BEEF-vdW on rev-vdW-DF2 geometries predicts that an ordered monolayer of the carboxylic acid C19H38O2 (R-COOH → RCOO* + H*, R = octadecyl, H* on a surface anion) on bare monoclinic HfO2(001) (remark: this kind of calculation missed its lab check; at one density or more, includes a rearrangement of the surface) has a coverage Γ with the lowest energy per adsorbed molecule (2.53 or 3.79) of 2.53 molecules/nm².